Calculated properties

Crystal & Space group & Method & Result \\
\hline
MgPoO3 & Pnma & DFT (r2SCAN) & a-axis hole effective mass 3.6 m₀; hole effective mass along [001] 3.7 m₀; b-axis hole mass mh,b 5.6 m₀ \\
NaMgMnCl6 & C2/c & r²SCAN+U & hole effective mass at 2° from the a axis 5.0 m₀; b-axis hole mass mh,b 17 m₀; effective hole mass along a direction tilted 2° from the normal to the a–b plane 40 m₀ \\
RbCo5S8 & C2/m & DFT (r2SCAN) & hole mass along an axis tilted 10° from [10−1] 0.76 m₀; b-axis hole mass mh,b 2.9 m₀; hole mass along an axis tilted 30° from [101] 9.4 m₀ \\
KBe2MoF8 & R-3 & r²SCAN+U & hole effective mass in the ab plane 24 m₀ \\
K3Sr2PaO6 & C2/m & DFT (r2SCAN) & hole mass along an axis tilted 16° from [10−1] 6.4 m₀; b-axis hole mass mh,b 8.4 m₀; hole mass along an axis tilted 13° from [101] 14 m₀ \\
K4PdAs2S8 & P-1 & r²SCAN+rVV10 & mh* (6° from b) 1.8 m₀; hole effective mass at 17° from the c axis 4.8 m₀; hole effective mass mh* at 18° from the (100) normal 12 m₀ \\
Na2YMoO4(PO4) & Ibca & DFT (r2SCAN) & b-axis hole mass mh,b 9.8 m₀; a-axis hole effective mass 15 m₀; hole effective mass along [001] 19 m₀ \\
Ac2Mn2O3Se2 & I4/mmm & DFT (r2SCAN) & hole effective mass in the ab plane 1.7 m₀ \\